Computed values

interstitial F at the coincidence interface of IrAl(110) with O-terminated α-quartz SiO2(0001), one solute atom per 1.27 nm², matched at 10:6 surface cells, rotated by 0°, SiO2 strained by 1.4% and -0.6% | DFT (PBEsol) (remark: not checked against measurements; an idealized interface, with no sites tried inside the SiO2; the partner has distorted) | segregation energy from an interstitial site in bulk IrAl (negative if bound) (most stable site) -5.35 eV